DFT results

| Crystal | Space group | Case | Theory | Remark | Result |
|---|---|---|---|---|---|
| rutile TiO2 | P42/mnm | vanadium (V, which isn't a vacancy) on Ti's site, charge 0, spin 1/2, about C2v symmetry, nucleus: Ti with 6 O at 1.90 to 2.01 Å, 2.92 Å from the atom with the most spin, mean of 2 alike | HSE06 hybrid DFT | hardly checked against measurements for such a metal; its structure isn't quite that of the measured centre | ⁴⁷Ti isotropic hyperfine coupling constant -5.40 MHz; ⁴⁷Ti anisotropic hyperfine coupling b (A∥ = a + 2b) 0.19 MHz |
| ferroelectric orthorhombic hafnium oxide | - | C at the O position next to Ti at the Hf position, charge +1, spin 1/2, on the O site with 3 Hf at a mean 2.10 Å, about C1 symmetry, nucleus: Ti with 6 O at 1.92 to 2.20 Å and 1 C at 1.94 Å, part of the defect, 1.94 Å from the atom with the most spin | HSE06 hybrid DFT | transition-metal guests' couplings missed their lab check; this charge is never the stable one; much of the isotropic part may be the PAW potential's error; the electron may be partly the host's own; the orbital term is left out, and may be large | ⁴⁷Ti isotropic hyperfine coupling constant 5.08 MHz |